Within r²SCAN, Cu10SnGe in C2/m (at 6 GPa) is found to have a lattice constant a of 7.529 Å, a lattice constant b of 7.526 Å, a lattice constant c of 5.470 Å, a density of 9.424 g/cm³, a mean distance to the nearest neighbour of 2.499 Å and a shortest distance from Sn to its first shell of neighbours of 2.590 Å.
Measurements on LaZn (Pm-3m) find a band gap of 0 eV (B2, a metal, no gap). Within r²SCAN, LaZn in Pm-3m is found to have a calculated band gap of 0.0 eV.
Within PBEsol, SrCaAu2Sn2 in P-3m1 is found to have a volume of 25 Å³/atom.
In experiments on CoAl (Pm-3m), the band gap is 0 eV (metallic, no gap). Within GW (G0W0 from PBEsol), B2 CoAl in Pm-3m is found to have a calculated band gap of 0.0 eV.